First-principles data

With r²SCAN, we obtain for ScIr2Sn2 (space group Pmmn) (remark: metallic, and in good metals electrons carry most of the heat) a Pugh's ductility index (B/G) of 2.30, a P-wave velocity VP of 4.58 km/s, a sound velocity vT (shear mode) of 2.40 km/s, a vm of 2.69 km/s, a θD of 298 K and a κph,min of 0.73 W/mK.